Simulation summary

r2SCAN+D3(BJ) predicts that a substitutional copper impurity at the zinc site (Cu_Zn) (site 5 of 5) in MgZn5O6 (#8) (1 in every 15 substituted) has a net spin magnetisation per cell of 1 μ_B and a maximum local spin moment of 0.660 μ_B.

DFT-PBEsol predicts that a substitutional carbon impurity at the nitrogen site (C_N) in lithium nitride hydride (#15) (1 in every 4 substituted) has a net spin magnetisation per cell of 1 μ_B and a maximum local spin moment of 0.455 μ_B.

r2SCAN+rVV10 gives the neutral aluminum vacancy (V_Al) in scandium aluminate (#155) (periodic cell with 40 atoms) a net spin magnetisation per cell of 3 μ_B and a maximum local spin moment of 0.589 μ_B.

DFT-PBEsol predicts that a substitutional aluminum impurity at the carbon site (Al_C) in cadmium dolomite (MgCdC2O6) (1 in every 8 substituted) has a net spin magnetisation per cell of 1 μ_B and a maximum local spin moment of 0.138 μ_B.